First-principles data

1. Ag$_{5}$Li (Pmmm, No. 47), using the Ag$_{5}$Cu cell parameters: r2SCAN mean distance to the nearest neighbour 2.818 Å, mean distance from the Li site to its 12 nearest neighbours 2.823 Å
2. As$_{2}$Ga$_{4}$PSb (Pmm2, No. 25), using the Al$_{4}$PAs$_{2}$Sb cell parameters: r2SCAN mean distance to the nearest neighbour 2.443 Å, mean distance from the Ga site to its 4 nearest neighbours 2.492 Å
3. Ag$_{2}$F$_{6}$GaHg (C2/m, No. 12): r2SCAN (remark: doubtful: two programs disagree under PBEsol) mean distance to the nearest neighbour 2.032 Å
4. NiRu$_{2}$ (P$\bar{3}$m1, No. 164), +2.4% biaxial strain parallel to (0001), zero out-of-plane strain: r2SCAN mean distance to the nearest neighbour 2.614 Å, shortest distance from Ru to its first shell of neighbours 2.606 Å, longest distance from Ru to its first shell of neighbours 2.706 Å
5. magnesium titanate (MgTiO$_{3}$) (Pnma, No. 62), using the MgSiO$_{3}$ cell parameters: HSE06 mean distance to the nearest neighbour 1.863 Å, mean distance from the Ti site to its 6 nearest neighbours 1.855 Å
6. Cd$_{3}$Mn$_{3}$Se$_{4}$Te$_{2}$ (P3m1, No. 156), using the Mg$_{3}$Mn$_{3}$Se$_{4}$Te$_{2}$ cell parameters: r2SCAN mean distance to the nearest neighbour 2.577 Å, mean distance from the Cd site to its 4 nearest neighbours 2.660 Å
7. Al$_{4}$AsIn$_{2}$P$_{5}$ (P3m1, No. 156), using the Ga$_{2}$Al$_{4}$P$_{5}$As cell parameters: r2SCAN mean distance to the nearest neighbour 2.339 Å, mean distance from the In site to its 4 nearest neighbours 2.461 Å
8. Al$_{2}$CuPt$_{2}$ (P3m1, No. 156), using the Ni$_{2}$CuAl$_{2}$ cell parameters: r2SCAN mean distance to the nearest neighbour 2.328 Å, mean distance from the Pt site to its 11 nearest neighbours 2.522 Å
9. InS$_{2}$Sb$_{3}$Se$_{2}$Te$_{2}$ (Cm, No. 8), using the Sb$_{3}$GaSe$_{2}$S$_{2}$Te$_{2}$ cell parameters: r²SCAN+D3(BJ) mean distance to the nearest neighbour 2.758 Å, mean distance from the In site to its 4 nearest neighbours 2.708 Å
10. SrAl2Se4 (I422), on the lattice of CaAl2Se4: r2SCAN mean distance to the nearest neighbour 2.504 Å, mean distance from the Sr site to its 8 nearest neighbours 3.214 Å
11. Ge$_{2}$Mo$_{3}$Zr (I4mm, No. 107), using the ZrTi$_{3}$Ge$_{2}$ cell parameters: r2SCAN mean distance to the nearest neighbour 2.690 Å, mean distance from the Mo site to its first shell of neighbours 2.703 Å
12. IGZO (InGaZnO$_{4}$) (R3m, No. 160), uniaxial strain ∥ [1$\bar{1}$00]: +1.5%, transverse dimensions constant: r2SCAN mean distance to the nearest neighbour 1.989 Å, shortest distance from O to its first shell of neighbours 1.924 Å, longest distance from O to its first shell of neighbours 2.211 Å